Simulation summary

Sr2Ca2Pd15 [R-3m] by r2SCAN => electrons per atom (filled shells, Pd 4d) 9.4, band centre from the Fermi level (filled shells, Pd 4d) -2.41 eV
Fe1 Ge2 O7 Pr1 [P21/c] by r²SCAN+U => electrons per atom (filled shells, Ge 4p) 1.0, band centre from the valence band top (filled shells, Ge 4p) -4.04 eV, electrons per atom (filled shells, O 2p) 5.0, band centre from the valence band top (filled shells, O 2p) -2.41 eV